triclinic RbAg₂ReBr₈ in P-1, No. 2 | r²SCAN+rVV10 | formation energy per atom: -0.65 eV atom⁻¹
hexagonal Sc₃Sn in P6₃/mmc, No. 194 | DFT-r2SCAN | logarithmic derivative of the magnetic moment with respect to volume: 0.41 | modulus of hydrostatic compression: 71.9 GPa
orthorhombic Sc₃HfSi₈ in Pmm2, No. 25 | DFT-r2SCAN | electronic density of states at the Fermi level N(EF): 0.29 per eV per atom
rhombohedral ordered Ba₀.₈Sr₀.₂HfO₃ in R-3m, No. 166 | DFT-r2SCAN | stiffness matrix element C11: 312 GPa | stiffness matrix element C12: 96.4 GPa | stiffness matrix element C13: 107 GPa | stiffness matrix element C33: 300 GPa | stiffness matrix element C44: 118 GPa | stiffness matrix element C14: -16.2 GPa
NaTlOsCl6 in C2 | r²SCAN+rVV10 | electron effective mass: 11.00 m_e
hexagonal Mg₃RhIn₃ in P6₃/mmc, No. 194 | DFT-r2SCAN | stiffness matrix element C11: 74.5 GPa | stiffness matrix element C12: 30.1 GPa | stiffness matrix element C13: 44.3 GPa | stiffness matrix element C33: 113 GPa | stiffness matrix element C44: 27.4 GPa
triclinic Rb₄H₄Te₂O₁₀·10H₂O in P-1, No. 2 | DFT-r2SCAN | formation energy per atom: -1.21 eV atom⁻¹
tetragonal Cs₄OAt₂ in I4/mmm, No. 139 | r²SCAN+rVV10 shifted to the HSE06 gap | calculated energy difference ΔE (absorption onset minus band gap): 1.67 eV | E_onset (direct absorption, α = 10/μm): 4.94 eV | direct-transition absorption coefficient α(589 nm): 0.072 per μm | η_max of an ideal 0.5 μm thick solar cell (direct transitions only): 5.8 %
rhombohedral K₂HgBrCl₃ in R-3m, No. 166 | r²SCAN + spin-orbit coupling | Eg (r2SCAN+SOC): 2.93 eV
orthorhombic KZnFeF₆ in Imma, No. 74 | r²SCAN+U shifted to the HSE06 gap | refractive index n (λ → ∞): 1.45 | ion-clamped dielectric constant: 2.10 | index of refraction at 589 nm: 1.46 | birefringence in the long-wavelength limit: 0.013 | birefringence at a wavelength of 589 nm: 0.014 | Abbe value: 48
monoclinic CsBaCr₃F₁₂ in C2/c, No. 15 | r²SCAN+U | magnetic moment per atom: 0.00 Bohr magnetons per atom
monoclinic C₁₁H₁₈F₃NO₃ in P2₁/m, No. 11 | r²SCAN+rVV10 | ΔE(VB1–VB2): 0.02 eV